First-principles data

We ran r²SCAN on SrMnOS (P63mc, No. 186) and found that its μ₀M (noncollinearity allowed) is 0.00 T and its m_net per magnetic atom (spins free to rotate) is 0.00 μB. When hexagonal FeInO3 is calculated with r2SCAN+U, the μ₀M (noncollinearity allowed) is 0.00 T and the energy of the FM state above the lowest magnetic order (collinear or noncollinear) is 202 meV per magnetic atom. When ZnFeInO4 (R3m, No. 160) is calculated with r2SCAN+U, the μ₀M (noncollinearity allowed) is 0.00 T and the m_net per magnetic atom (spins free to rotate) is 0.00 μB.